N_O in amorphous In-Zn oxide (In:Zn = 1:3) (mean over sites) was studied in r²SCAN (remark: a learned potential made the glass; not checked against measurements, and a related check on crystals missed; a single hole may be bound too weakly), where its donor ionization energy (+/0) equals 0.56 eV, its (0/-) charge transition level below the CBM equals 0.32 eV, its (+/0) charge transition level above the VBM equals 0.38 eV and its acceptor ionization energy (0/-) equals 0.62 eV.
hydrogen interstitial (H_i) in amorphous InGaZnO4 (mean over samples) was studied in DD-PBE0 (remark: a learned potential made the glass; not checked against measurements; some of its traps are shallow in r2SCAN, and may ionise in a larger cell), where its trap depth below E_C of the (+1/-1) level, with the energetically preferred site taken for each charge equals -0.17 eV.
nitrogen substituting for oxygen in amorphous indium gallium zinc oxide (In:Ga:Zn = 1:4:1) (at an O site originally bonded to Ga at 1.88 Å, Ga at 1.89 Å, Ga at 2.00 Å) was studied in HSE (remark: a learned potential made the glass; not checked against measurements, and a related check on crystals missed; a single hole may be bound too weakly; one site in one model; may include the glass's own relaxation; includes a lasting rearrangement of the glass), where its donor ionization energy (+/0) equals 1.32 eV and its (+/0) charge transition level above the VBM equals 1.70 eV.
Within r²SCAN, N_O in amorphous In-Ga oxide (In:Ga = 3:1) (at an O site originally bonded to Ga at 1.91 Å, In at 2.20 Å, In at 2.21 Å, In at 2.33 Å) (remark: a learned potential made the glass; not checked against measurements, and a related check on crystals missed; a single hole may be bound too weakly; one site in one model) is found to have a donor ionization energy (+/0) of 0.26 eV, a (0/-) charge transition level below the CBM of 0.94 eV, a (+/0) charge transition level above the VBM of 1.05 eV and an acceptor ionization energy (0/-) of 0.37 eV.